Relaxed structures from a DFT study of these cases:
- the reaction Mg(acnac)* + Cl* + Hacnac(g) → Mg(acnac)2* + HCl(g) (acnac = 4-iminopent-2-en-2-olate) at a top Mg atom (originally bonded to 5 Cl) on MgCl2(10-14)
- the reaction Mg(acnac)2* → Mg vacancy + Mg(acnac)2(g) (acnac = 4-iminopent-2-en-2-olate) at a top Mg atom (originally bonded to 5 Cl) on MgCl2(10-14)
- the reaction Mg* + 2 Cl* → Mg vacancy + MgCl2(g) at a top Mg atom (originally bonded to 5 Cl) on MgCl2(10-14)
- the reaction Mg* + 2 Cl* + 2 Hacnac(g) → Mg vacancy + Mg(acnac)2(g) + 2 HCl(g) (acnac = 4-iminopent-2-en-2-olate) at a top Mg atom (originally bonded to 5 Cl) on MgCl2(10-14)
- the etch reaction MgCl2(s) + 2 Hacnac(g) → Mg(acnac)2(g) + 2 HCl(g) (acnac = 4-iminopent-2-en-2-olate) of bulk MgCl2 (R-3m)
- a top Mg atom (originally bonded to 5 Cl) carrying 1 acnac (the surface has 1 Cl fewer; acnac = 4-iminopent-2-en-2-olate) on MgCl2(10-14)
- a top Mg atom (originally bonded to 5 Cl) carrying 2 acnac (the surface has 2 Cl fewer; acnac = 4-iminopent-2-en-2-olate) on MgCl2(10-14)

They can include metastable forms and reference structures, such as a clean host or a free molecule. Learned potentials proposed many of the starting structures, and made any amorphous part.

A slab (C10Cl46H16Mg24N2O2), relaxed in r2SCAN+rVV10 with the first 18 atoms held:
100
Lattice="13.0282 0 0 -5.1109 11.9838 0 0 0 27.5" pbc="T T F"
Cl 9.892 1.832 6.002
Cl 6.869 3.83 6.003
Cl 3.846 5.826 6.003
Cl 0.823 7.823 6.002
Cl -2.2 9.82 6
Cl 7.805 11.818 6
Cl 5.068 1.102 6.438
Cl 2.045 3.099 6.439
Cl -0.978 5.096 6.438
Cl 9.027 7.093 6.437
Cl 6.004 9.091 6.437
Cl 2.981 11.088 6.437
Mg 7.574 1.609 6.532
Mg 4.551 3.606 6.533
Mg 1.528 5.603 6.533
Mg -1.496 7.6 6.531
Mg 8.51 9.597 6.531
Mg 5.486 11.595 6.531
Mg 4.953 0.938 8.922
Mg 1.927 2.923 8.937
Mg -1.091 4.916 8.923
Mg 8.92 6.925 8.914
Cl -1.639 7.38 8.947
Cl 3.444 8.511 8.933
Mg 5.905 8.938 8.914
Cl 0.425 10.497 8.939
Mg 2.882 10.939 8.909
Cl 2.5 0.507 9.014
Cl 7.434 1.394 8.965
Cl -0.526 2.497 9.042
Cl 4.412 3.38 8.959
Cl 9.489 4.494 9.005
Cl 1.385 5.375 8.952
Cl 6.469 6.509 8.966
Cl 8.366 9.393 8.954
Cl 5.346 11.393 8.964
Cl 4.922 0.81 11.446
Cl 1.913 2.858 11.449
Cl -1.133 4.886 11.426
Cl 3.959 5.939 11.403
Cl 8.862 6.875 11.41
Cl 0.909 7.904 11.377
Mg 3.379 8.376 11.419
Cl 5.813 8.848 11.417
Cl -2.126 9.945 11.408
Mg 0.33 10.353 11.427
Cl 2.794 10.807 11.433
Mg 2.414 0.427 11.548
Cl 6.984 3.975 11.507
Mg 9.459 4.437 11.535
Mg 6.43 6.436 11.482
Mg -0.576 2.447 11.589
Cl 12.989 0.033 11.706
Cl 9.973 1.998 11.731
H 7.299 1.164 13.717
Mg 3.828 5.748 13.815
Mg 0.723 7.654 13.788
Mg -2.381 9.702 13.807
Mg 7.007 3.878 13.942
Cl 3.259 8.206 13.901
Cl 0.289 10.133 13.903
Cl 2.534 0.213 14.012
Cl -0.571 2.526 14.012
Cl 9.336 4.546 13.993
Cl 6.289 6.35 13.971
Cl 8.336 9.569 14.24
Mg 12.866 0.024 14.296
Mg 9.975 1.945 14.301
N 7.761 1.791 14.377
Cl 4.629 3.571 14.361
Cl 1.518 5.493 14.412
Cl -1.589 7.515 14.4
O 10.851 0.08 14.705
H 3.47 10.939 14.716
H 5.308 0.89 14.766
C 7.114 1.767 15.561
C 5.847 0.986 15.706
C 3.855 11 15.732
C 5.304 11.38 15.741
H 0.999 11.962 16.043
O 9.909 2.456 16.195
H 3.695 10.047 16.234
N 0.207 0.154 16.311
H 3.292 11.759 16.28
H 5.189 1.431 16.45
H 1.079 0.473 16.718
C 7.593 2.444 16.691
C 6.05 11.073 16.853
C 8.952 2.735 16.959
C 7.354 11.551 17.178
H 6.902 2.554 17.516
H 5.541 10.507 17.623
H 9.761 4.339 18.071
C 9.311 3.365 18.275
C 7.801 11.335 18.597
H 10.075 2.759 18.765
H 7.879 10.263 18.795
H -4.258 11.795 18.785
H 8.456 3.494 18.935
H 7.07 11.739 19.3

A slab (C10Cl46H16Mg24N2O2), relaxed in r2SCAN+rVV10 with the first 18 atoms held:
100
Lattice="13.0282 0 0 -5.1109 11.9838 0 0 0 27.5" pbc="T T F"
Cl 9.892 1.832 6.002
Cl 6.869 3.83 6.003
Cl 3.846 5.826 6.003
Cl 0.823 7.823 6.002
Cl -2.2 9.82 6
Cl 7.805 11.818 6
Cl 5.068 1.102 6.438
Cl 2.045 3.099 6.439
Cl -0.978 5.096 6.438
Cl 9.027 7.093 6.437
Cl 6.004 9.091 6.437
Cl 2.981 11.088 6.437
Mg 7.574 1.609 6.532
Mg 4.551 3.606 6.533
Mg 1.528 5.603 6.533
Mg -1.496 7.6 6.531
Mg 8.51 9.597 6.531
Mg 5.486 11.595 6.531
Mg 4.967 0.951 8.911
Mg 1.937 2.937 8.911
Mg -1.1 4.924 8.921
Cl 1.384 5.385 8.948
Mg 8.906 6.912 8.937
Cl 3.437 8.505 8.949
Mg 5.897 8.916 8.924
Cl 0.427 10.5 8.925
Mg 2.883 10.937 8.908
Cl 2.512 0.515 8.963
Cl 7.444 1.397 8.965
Cl -0.524 2.505 8.999
Cl 4.423 3.393 8.955
Cl 9.482 4.489 9.044
Cl 6.46 6.493 9.022
Cl -1.652 7.379 8.951
Cl 8.355 9.379 8.957
Cl 5.344 11.38 8.965
Cl 4.921 0.822 11.415
Cl 1.923 2.861 11.401
Cl -1.108 4.875 11.421
Cl 3.931 5.938 11.439
Cl 8.855 6.876 11.447
Cl 0.87 7.926 11.378
Mg 3.35 8.358 11.439
Cl 5.793 8.843 11.45
Cl -2.157 9.964 11.397
Mg 0.314 10.372 11.4
Cl 2.786 10.81 11.437
Cl 13.002 0.001 11.512
Mg 2.456 0.45 11.477
Mg -0.553 2.464 11.521
Mg 9.454 4.43 11.594
Mg 6.422 6.382 11.568
Cl 10.032 1.972 11.746
Cl 7.02 3.963 11.698
H 7.643 1.115 13.819
Mg 0.706 7.667 13.789
Mg -2.292 9.768 13.812
H 5.24 11.229 13.785
Mg 12.911 0.002 13.949
Mg 3.829 5.637 13.852
Cl 3.163 8.257 13.914
Cl 0.206 10.212 13.873
Cl 2.442 0.29 13.963
Cl -0.37 2.417 13.975
Cl 9.528 4.479 14.013
Cl 6.205 6.389 14.022
Mg 10.073 2.037 14.323
Cl 4.582 3.455 14.332
Mg 7.044 3.818 14.289
Cl 1.493 5.5 14.41
Cl -1.6 7.552 14.401
Cl 8.421 9.684 14.39
N 7.786 1.814 14.549
N 5.611 11.908 14.452
H 5.689 9.312 14.851
H 2.76 11.229 14.935
C 5.759 11.313 15.661
C 7.617 1.232 15.758
C 5.545 9.837 15.793
C 2.438 11.72 15.853
H 4.515 9.663 16.118
H 1.409 11.416 16.053
O 10.561 2.227 16.206
O 7.262 4.148 16.203
H 6.208 9.407 16.541
H 3.049 11.37 16.686
C 11.219 0.033 16.818
C 11.035 1.418 17.043
C 7.521 1.922 16.964
C 7.38 3.311 17.138
H 6.38 11.42 17.678
H 7.518 1.316 17.861
H -0.975 2.806 18.277
C 11.353 1.978 18.4
C 7.342 3.867 18.534
H 8.162 4.58 18.644
H 6.415 4.427 18.67
H 10.438 2.398 18.824
H 11.77 1.241 19.082
H 7.421 3.1 19.302

A slab (C10Cl46H16Mg24N2O2), relaxed in r2SCAN+rVV10 with the first 18 atoms held:
100
Lattice="13.0282 0 0 -5.1109 11.9838 0 0 0 27.5" pbc="T T F"
Cl 9.892 1.832 6.002
Cl 6.869 3.83 6.003
Cl 3.846 5.826 6.003
Cl 0.823 7.823 6.002
Cl -2.2 9.82 6
Cl 7.805 11.818 6
Cl 5.068 1.102 6.438
Cl 2.045 3.099 6.439
Cl -0.978 5.096 6.438
Cl 9.027 7.093 6.437
Cl 6.004 9.091 6.437
Cl 2.981 11.088 6.437
Mg 7.574 1.609 6.532
Mg 4.551 3.606 6.533
Mg 1.528 5.603 6.533
Mg -1.496 7.6 6.531
Mg 8.51 9.597 6.531
Mg 5.486 11.595 6.531
Mg 4.962 0.949 8.912
Mg 1.943 2.937 8.91
Mg -1.094 4.933 8.918
Cl 1.39 5.387 8.946
Mg 8.907 6.917 8.935
Cl -1.648 7.385 8.948
Mg 5.897 8.915 8.928
Cl 0.42 10.496 8.917
Mg 2.881 10.932 8.911
Cl 2.504 0.514 8.968
Cl 7.441 1.396 8.966
Cl -0.526 2.511 9.009
Cl 4.427 3.394 8.954
Cl 6.467 6.489 9.032
Cl 3.44 8.5 8.961
Cl 8.355 9.384 8.953
Cl 5.343 11.383 8.964
Cl 9.488 4.49 9.06
Cl 4.912 0.819 11.413
Cl 1.943 2.869 11.392
Cl -1.091 4.903 11.413
Cl 8.872 6.903 11.44
Cl 0.887 7.919 11.401
Cl 5.808 8.852 11.442
Cl -2.171 9.966 11.402
Mg 0.312 10.366 11.387
Cl 2.777 10.815 11.427
Mg 2.446 0.451 11.489
Mg -0.537 2.492 11.521
Cl 3.953 5.947 11.486
Mg 3.371 8.379 11.463
Cl 12.984 0.028 11.552
Mg 9.477 4.46 11.606
Mg 6.44 6.409 11.585
Cl 7.054 3.988 11.755
Cl 10.059 2.008 11.88
Mg 0.732 7.695 13.818
Mg -2.317 9.776 13.817
Cl 0.194 10.213 13.849
H 7.866 1.233 13.877
Mg 3.88 5.683 13.906
Cl 3.194 8.289 13.942
Mg 12.866 0.038 13.993
Cl 2.434 0.293 13.982
Cl -0.289 2.515 13.95
Cl 9.581 4.632 14.025
Cl 6.255 6.446 14.047
Cl 4.672 3.519 14.444
Mg 7.142 3.916 14.354
Cl 8.381 9.708 14.379
Mg 10.235 2.226 14.473
Cl 1.538 5.54 14.472
Cl -1.577 7.586 14.473
N 7.937 1.914 14.634
O 11.045 0.296 14.881
H 2.803 11.316 14.974
H 5.081 9.874 15.059
H 1.245 11.585 15.75
C 7.599 1.308 15.793
C 2.31 11.806 15.815
C 5.483 10.21 16.014
C 5.598 11.7 16.029
H 6.464 9.744 16.123
O 7.369 4.225 16.28
N 10.59 2.674 16.443
H 2.679 11.38 16.748
H 10.633 3.635 16.766
H 4.846 9.853 16.822
C 7.372 1.972 17
C 10.494 0.403 17.195
C 7.28 3.36 17.195
C 10.561 1.818 17.416
H 7.2 1.344 17.864
H 5.158 11.782 18.065
C 7.027 3.885 18.582
H 6.043 4.36 18.6
C 10.564 2.262 18.85
H 7.757 4.665 18.807
H 10.596 3.348 18.932
H 9.663 1.898 19.349
H 7.064 3.111 19.345
H 11.419 1.837 19.38

A slab (C10Cl46H16Mg24N2O2), relaxed in r2SCAN+rVV10 with the first 18 atoms held:
100
Lattice="13.0282 0 0 -5.1109 11.9838 0 0 0 27.5" pbc="T T F"
Cl 9.892 1.832 6.002
Cl 6.869 3.83 6.003
Cl 3.846 5.826 6.003
Cl 0.823 7.823 6.002
Cl -2.2 9.82 6
Cl 7.805 11.818 6
Cl 5.068 1.102 6.438
Cl 2.045 3.099 6.439
Cl -0.978 5.096 6.438
Cl 9.027 7.093 6.437
Cl 6.004 9.091 6.437
Cl 2.981 11.088 6.437
Mg 7.574 1.609 6.532
Mg 4.551 3.606 6.533
Mg 1.528 5.603 6.533
Mg -1.496 7.6 6.531
Mg 8.51 9.597 6.531
Mg 5.486 11.595 6.531
Mg 4.964 0.946 8.919
Mg 1.945 2.937 8.911
Mg -1.089 4.934 8.918
Cl 1.394 5.388 8.946
Mg 8.912 6.923 8.933
Cl -1.645 7.388 8.946
Mg 5.896 8.92 8.927
Cl 0.413 10.494 8.918
Mg 2.875 10.928 8.91
Cl 2.506 0.516 8.972
Cl 7.44 1.393 8.968
Cl -0.52 2.514 9.005
Cl 4.429 3.391 8.956
Cl 6.471 6.496 9.027
Cl 3.441 8.499 8.957
Cl 8.354 9.388 8.953
Cl 5.339 11.383 8.966
Cl 9.493 4.498 9.056
Cl 4.911 0.806 11.43
Cl 1.942 2.865 11.4
Cl -1.083 4.91 11.413
Cl 8.876 6.914 11.44
Cl 0.881 7.908 11.393
Cl 5.807 8.852 11.448
Cl -2.181 9.957 11.383
Mg 0.298 10.352 11.394
Cl 2.761 10.802 11.424
Cl 12.984 0.023 11.545
Mg 2.445 0.446 11.494
Mg -0.536 2.491 11.519
Cl 3.962 5.954 11.453
Mg 3.364 8.381 11.46
Mg 9.488 4.462 11.599
Mg 6.448 6.415 11.575
Cl 7.064 4.008 11.734
Cl 10.074 2.018 11.836
Mg 0.704 7.652 13.804
Mg -2.348 9.709 13.79
Mg 3.859 5.654 13.854
Cl 3.177 8.266 13.939
Cl 0.118 10.142 13.875
Mg 12.878 0.011 13.984
Cl 2.412 0.255 13.988
Cl -0.318 2.496 13.958
Cl 9.574 4.644 14.022
Cl 6.236 6.432 14.068
H 1.958 11.704 14.169
Cl 4.659 3.473 14.289
Mg 7.149 3.921 14.32
Cl 8.362 9.657 14.344
Mg 10.206 2.182 14.419
Cl 1.532 5.503 14.449
Cl -1.609 7.513 14.452
O 8.108 2.129 14.572
H 3.609 11.61 14.68
O 11.079 0.252 14.902
H 5.347 9.761 15.01
C 2.605 11.841 15.034
C 7.603 1.281 15.438
H 2.311 11.139 15.811
C 5.575 10.13 16.009
C 5.603 11.629 16.024
H 6.547 9.718 16.287
N 10.402 2.586 16.433
N 7.128 4.044 16.389
C 7.006 1.656 16.619
H 4.832 9.752 16.71
H 10.314 3.541 16.766
H 6.991 4.906 16.908
C 6.874 2.989 17.113
C 10.362 0.306 17.171
H 6.652 0.86 17.261
C 10.303 1.72 17.392
H 4.986 11.666 18.015
C 6.376 3.125 18.526
H 5.315 2.862 18.555
C 10.103 2.154 18.818
H 9.909 3.223 18.888
H 6.486 4.145 18.893
H 6.893 2.441 19.2
H 9.27 1.608 19.265
H 10.992 1.918 19.408
